Computed values

- sublimation 1/2 In2(C4H7O3)2(Me)4(s) → InC6H13O3(g) (C4H7O3 has SMILES COC(=O)C(C)[O-]), molecular crystal, space group P21: PBE0-D4//rev-vdW-DF2 (remark: the same calculation in rev-vdW-DF2 missed its lab check on differences between like compounds) electronic sublimation energy (no vibrational corrections) 136.8 kJ mol⁻¹, ΔH_sub(298 K) 129.9 kJ mol⁻¹
- sublimation 1/2 Ga2(C9H14N2)2(Me)2(s) → GaC10H17N2(g) (C9H14N2 has SMILES CC(C)(C)[N-]Cc1ccc[n-]1), molecular solid in C2/c, primitive cell of 4 formula units, assumed to pack like the corresponding aluminum compound: r2SCAN+rVV10//rev-vdW-DF2 (remark: the same calculation in rev-vdW-DF2 missed its lab check on differences between like compounds) electronic sublimation energy (no vibrational corrections) 179.6 kJ mol⁻¹, subl. enthalpy (298 K, ΔE_static − 2RT approximation) 174.6 kJ mol⁻¹
- sublimation 1/2 Hf2(C8H14NO2)2(OiPr)6(s) → HfC17H35NO5(g) (C8H14NO2 has SMILES COCCN=C(C)C=C(C)[O-]), hypothetical P1̄ molecular crystal with the packing of its Zr counterpart, primitive cell with Z = 1: r2SCAN-D4//rev-vdW-DF2 (remark: the same calculation in rev-vdW-DF2 missed its lab check on differences between like compounds) electronic sublimation energy (no vibrational corrections) 157.3 kJ mol⁻¹, ΔH_sub(298 K) 151.7 kJ mol⁻¹
- solid Hf(C12H24N3)2Cl2 (C12H24N3 has SMILES CC(C)N=C([N-]C(C)C)N1CCCCC1), molecular solid in P1̄, primitive cell of 2 formula units, assumed to pack like the corresponding titanium compound: PBE0-D4//rev-vdW-DF2 (remark: the same calculation in rev-vdW-DF2 missed its lab check on differences between like compounds) electronic sublimation energy (no vibrational corrections) 146.8 kJ mol⁻¹, subl. enthalpy (298 K, ΔE_static − 2RT approximation) 141.9 kJ mol⁻¹, van der Waals (D4) contribution to the static-lattice sublimation energy 157.1 kJ mol⁻¹